crystal & space group & case & method & remark & result \\
\hline
CoSi2 & Fm-3m & cleavage through a sheet of Zr on Co sites in the (111) plane, fluorite-type structure, 2.05 Zr per nm² or 1 per 4 primitive cells of the plane, neutral cell, cut between atomic planes 1.53 Å apart, with Si outermost on both sides & r²SCAN+rVV10 on r²SCAN geometries & not checked against measurements & change in the rigid work of separation per Zr atom (from the pure crystal's) -0.96 eV; peak traction (in rigid separation, estimated at r2SCAN's peak opening) 29.1 GPa; relative change in the peak traction (from the pure crystal's, estimated at r2SCAN's peak opening) -8.5 % \\
Mo & Im-3m & cleavage through a sheet of Zr on Mo sites in the (100) plane, 2.52 Zr per nm² or 1 per 4 primitive cells of the plane, neutral cell, cut between atomic planes 1.58 Å apart & DFT-r2SCAN & not checked against measurements; r2SCAN probably overstates the clean faces' magnetism & change in the rigid work of separation per Zr atom (from the pure crystal's) -1.19 eV; peak traction (in rigid separation) 39.8 GPa; relative change in the peak traction (from the pure crystal's) -7.3 % \\